Simulation summary

* monoclinic mercury tungsten oxide (HgWO4) in C2/c, No. 15, (110) face, outermost layer a half-occupied layer of Hg, subsurface O: r2SCAN surface energy 0.5 J/m2
* orthorhombic Gd-Ni-Al compound GdNiAl2 (100) in Cmcm, No. 63, outermost layer GdNiAl2, subsurface GdNiAl2: r2SCAN surface energy 1.7 J/m2
* GeP2 in Pbam, (010) surface, ending in P over P and P: r2SCAN+rVV10 surface energy 0.2 J/m2
* trigonal strontium rhodium titanium oxide (Sr3RhTi2O9) in P-3m1, No. 164, (10-10) face, outermost layer a half-occupied layer of O, subsurface SrTiO, 2 O and SrRhO: r2SCAN surface energy 1.2 J/m2
* monoclinic Nb2O2F3 (001) in C2/c, No. 15, outermost layer F, subsurface O: r2SCAN surface energy 1.2 J/m2
* monoclinic molybdenum manganese phosphide (MoMn2P12) in C2/c, No. 15, (20-1) face, outermost layer P, subsurface P, P and P: r2SCAN surface energy 1.6 J/m2
* beta-CrPO4 (010) in Cmcm, No. 63, outermost layer a half-occupied layer of Cr, subsurface 2 O: r2SCAN+U surface energy 1.1 J/m2
* monoclinic rubidium chromium vanadium oxide (RbCrV2O7) in P2/c, No. 13, (100) face, outermost layer a half-occupied layer of Rb, subsurface O: r2SCAN+U surface energy 0.3 J/m2